First-principles data

When the reaction of [VO2(OH)2]⁻ with Cl⁻ and H⁺ in water to give [VO2Cl(OH)]⁻ and H2O is calculated with ωB97M-V/SMD//B3LYP-D4 with no outer waters and a literature proton hydration energy (remark: not checked against measurements, and ωB97M-V/SMD's mean absolute error on binding constants is 8.1 log units), the base-10 logarithm of the equilibrium constant at 25 °C is 6.9 and the standard Gibbs free energy of reaction at 25 °C is -39.5 kJ mol⁻¹. We ran r2SCAN-D4/SMD//B3LYP-D4 with no outer waters and a literature proton hydration energy on the aqueous equilibrium [TeCl3(OH)(H2O)] + Cl⁻ + H⁺ ⇌ [TeCl4(H2O)2] (remark: not checked against measurements, and ωB97M-V/SMD's mean absolute error on binding constants is 8.1 log units) and found that its base-10 logarithm of the equilibrium constant at 25 °C is 0.9. We ran r2SCAN-D4/SMD//B3LYP-D4 with 12 explicit outer waters on [Ti(OH)4(H2O)2](aq) + C6H6O ⇌ [Ti(C6H5O)(OH)3(H2O)](aq) + 2 H2O (ligand, in any protonation state: phenolate) (remark: not checked against measurements, and ωB97M-V/SMD's mean absolute error on binding constants is 1.8 log units) and found that its base-10 logarithm of the equilibrium constant at 25 °C is 3.3. We ran PBE0-D3(BJ)/SMD//B3LYP-D4 with no outer waters on the ligand-exchange equilibrium [Zr(OH)4(H2O)2] + H3PO4 ⇌ [Zr(HPO4)(OH)2(H2O)3] + H2O in water (ligand, in any protonation state: phosphate) (remark: not checked against measurements, and ωB97M-V/SMD's mean absolute error on binding constants is 8.1 log units) and found that its base-10 logarithm of the equilibrium constant at 25 °C is 10.4. We ran LC-ωPBE-D3(BJ)/SMD//B3LYP-D4 with no outer waters on the ligand-exchange equilibrium [MoO2F3(H2O)]⁻ + HF ⇌ [MoOF4(OH)]⁻ + H2O in water (remark: not checked against measurements, and ωB97M-V/SMD's mean absolute error on binding constants is 8.1 log units) and found that its base-10 logarithm of the equilibrium constant at 25 °C is -3.4. When [WO(O2)(OH)2(H2O)2](aq) + H2O2 ⇌ [WO(O2)2(H2O)2](aq) + 2 H2O (ligand, in any protonation state: peroxide) is calculated with DLPNO-CCSD(T)/CBS//B3LYP-D4 plus ωB97M-V/SMD solvation with no outer waters (remark: not checked against measurements, and ωB97M-V/SMD's mean absolute error on binding constants is 8.1 log units), the base-10 logarithm of the equilibrium constant at 25 °C is 4.8. We ran PBE0-D3(BJ)/SMD//B3LYP-D4 with no outer waters on [Ti(OH)4(H2O)2](aq) + C6H5NO2 ⇌ [Ti(C6H4NO2)(OH)3(H2O)](aq) + 2 H2O (ligand, in any protonation state: picolinate) (remark: not checked against measurements, and ωB97M-V/SMD's mean absolute error on binding constants is 8.1 log units) and found that its base-10 logarithm of the equilibrium constant at 25 °C is 10.5. When [SiO(H2SiO4)(OH)2]²⁻ + H4SiO4 ⇌ [SiO(H2SiO4)(H3SiO4)(OH)]²⁻ + H2O in water (ligand, in any protonation state: silicate) is calculated with PBE0-D3(BJ)/SMD//B3LYP-D4 with no outer waters (remark: not checked against measurements, and ωB97M-V/SMD's mean absolute error on binding constants is 8.1 log units), the base-10 logarithm of the equilibrium constant at 25 °C is 7.9. We ran ωB97M-V/SMD//B3LYP-D4 with no outer waters on the aqueous equilibrium [SbF3(OH)]⁻ + HF ⇌ [SbF4(H2O)]⁻ (remark: not checked against measurements, and ωB97M-V/SMD's mean absolute error on binding constants is 8.1 log units) and found that its base-10 logarithm of the equilibrium constant at 25 °C is 3.4 and its standard Gibbs free energy of reaction at 25 °C is -19.1 kJ mol⁻¹. When the aqueous equilibrium [Zr(OH)2(H2O)6]²⁺ + Cl⁻ + H⁺ ⇌ [ZrCl(OH)(H2O)6]²⁺ + H2O is calculated with PBE0-D3(BJ)/SMD//B3LYP-D4 with no outer waters and a literature proton hydration energy (remark: not checked against measurements, and ωB97M-V/SMD's mean absolute error on binding constants is 8.1 log units), the base-10 logarithm of the equilibrium constant at 25 °C is 7.7. When the aqueous equilibrium [Si(OH)4] + C2H2O4 ⇌ [Si(C2HO4)(OH)3(H2O)] (ligand, in any protonation state: oxalate) is calculated with r2SCAN-D4/SMD//B3LYP-D4 with 12 explicit outer waters (remark: not checked against measurements, and ωB97M-V/SMD's mean absolute error on binding constants is 1.8 log units), the base-10 logarithm of the equilibrium constant at 25 °C is -7.2. When Ge(OH)4 + H2O2 = Ge(HO2)(OH)3(H2O) (aqueous) (ligand, in any protonation state: peroxide) is calculated with ωB97M-V/C-PCM//B3LYP-D4 with no outer waters (remark: not checked against measurements, and ωB97M-V/SMD's mean absolute error on binding constants is 8.1 log units), the base-10 logarithm of the equilibrium constant at 25 °C is -5.9. When the reaction [TaO(OH)3(H2O)2] + NCS⁻ + H⁺ ⇌ [Ta(NCS)(OH)4(H2O)] + H2O in aqueous solution (ligand, in any protonation state: thiocyanate) is calculated with r2SCAN-D4/SMD//B3LYP-D4 with 12 explicit outer waters (remark: not checked against measurements, and ωB97M-V/SMD's mean absolute error on binding constants is 1.8 log units), the base-10 logarithm of the equilibrium constant at 25 °C is 6.1. We ran PBE0-D3(BJ)/SMD//B3LYP-D4 with no outer waters on the ligand-exchange equilibrium [B(OH)3] + C6H6O2 ⇌ [B(C6H5O2)(OH)2] + H2O in water (ligand, in any protonation state: catecholate) (remark: not checked against measurements, and ωB97M-V/SMD's mean absolute error on binding constants is 8.1 log units) and found that its base-10 logarithm of the equilibrium constant at 25 °C is -4.8. We ran LC-ωPBE-D3(BJ)/SMD//B3LYP-D4 with no outer waters on [WO2(OH)2(H2O)2](aq) + C3H6O3 ⇌ [WO(C3H4O3)(OH)2(H2O)](aq) + 2 H2O (ligand, in any protonation state: L-lactate) (remark: not checked against measurements, and ωB97M-V/SMD's mean absolute error on binding constants is 8.1 log units) and found that its base-10 logarithm of the equilibrium constant at 25 °C is 5.5. We ran ωB97M-V/SMD//B3LYP-D4 with 12 explicit outer waters plus a DLPNO-CCSD(T) correction found without them on ReO2(O2)(OH)(H2O) + H2O2 = ReO3(HO2)(H2O2)(H2O) (aqueous) (ligand, in any protonation state: peroxide) (remark: not checked against measurements, and ωB97M-V/SMD's mean absolute error on binding constants is 1.8 log units; a species may have a lower form; a species often fell apart among outer waters) and found that its base-10 logarithm of the equilibrium constant at 25 °C is 2.0. When the ligand-exchange equilibrium [MoO(OH)4]⁻ + HF ⇌ [MoOF(OH)3]⁻ + H2O in water is calculated with ωB97M-V/SMD//B3LYP-D4 with 12 explicit outer waters (remark: not checked against measurements, and ωB97M-V/SMD's mean absolute error on binding constants is 1.8 log units), the base-10 logarithm of the equilibrium constant at 25 °C is 2.9 and the standard Gibbs free energy of reaction at 25 °C is -16.7 kJ mol⁻¹. We ran DLPNO-CCSD(T)/CBS//B3LYP-D4 plus ωB97M-V/SMD solvation with no outer waters and a literature proton hydration energy on the aqueous speciation reaction [HfCl3(OH)(H2O)2] + Cl⁻ + H⁺ = [HfCl4(H2O)2] + H2O (remark: not checked against measurements, and ωB97M-V/SMD's mean absolute error on binding constants is 8.1 log units) and found that its base-10 logarithm of the equilibrium constant at 25 °C is 5.3. We ran ωB97M-V/C-PCM//B3LYP-D4 with no outer waters on [Ti(OH)4(H2O)2](aq) + C2H2O4 ⇌ [Ti(C2O4)(OH)2(H2O)2](aq) + 2 H2O (ligand, in any protonation state: oxalate) (remark: not checked against measurements, and ωB97M-V/SMD's mean absolute error on binding constants is 8.1 log units) and found that its base-10 logarithm of the equilibrium constant at 25 °C is 12.5. We ran ωB97M-V/C-PCM//B3LYP-D4 with no outer waters and a literature proton hydration energy on the aqueous speciation reaction [PtCl(OH)3(H2O)2] + Cl⁻ + H⁺ = [PtCl2(OH)2(H2O)2] + H2O (remark: not checked against measurements, and ωB97M-V/SMD's mean absolute error on binding constants is 8.1 log units) and found that its base-10 logarithm of the equilibrium constant at 25 °C is 7.1. When the aqueous speciation reaction [Hf(OH)4(H2O)2] + Cl⁻ + H⁺ = [HfCl(OH)3(H2O)2] + H2O is calculated with ωB97M-V/SMD//B3LYP-D4 with no outer waters and a literature proton hydration energy (remark: not checked against measurements, and ωB97M-V/SMD's mean absolute error on binding constants is 8.1 log units), the base-10 logarithm of the equilibrium constant at 25 °C is 9.2 and the standard Gibbs free energy of reaction at 25 °C is -52.8 kJ mol⁻¹. When the aqueous equilibrium [Ge(OH)6]²⁻ + C2H2O4 ⇌ [Ge(C2O4)(OH)4]²⁻ + 2 H2O (ligand, in any protonation state: oxalate) is calculated with PBE0-D3(BJ)/SMD//B3LYP-D4 with no outer waters (remark: not checked against measurements, and ωB97M-V/SMD's mean absolute error on binding constants is 8.1 log units), the base-10 logarithm of the equilibrium constant at 25 °C is 26.6. When the ligand-exchange equilibrium [HfF2(OH)2(H2O)2] + HF ⇌ [HfF3(OH)(H2O)2] + H2O in water is calculated with r2SCAN-D4/SMD//B3LYP-D4 with no outer waters (remark: not checked against measurements, and ωB97M-V/SMD's mean absolute error on binding constants is 8.1 log units), the base-10 logarithm of the equilibrium constant at 25 °C is 10.4. When the ligand-exchange equilibrium [Si(H3SiO4)(OH)3] + H4SiO4 ⇌ [Si(H3SiO4)2(OH)2] + H2O in water (ligand, in any protonation state: silicate) is calculated with PBE0-D3(BJ)/SMD//B3LYP-D4 with 12 explicit outer waters (remark: not checked against measurements, and ωB97M-V/SMD's mean absolute error on binding constants is 1.8 log units; a structure keeps a stray imaginary mode), the base-10 logarithm of the equilibrium constant at 25 °C is 0.6.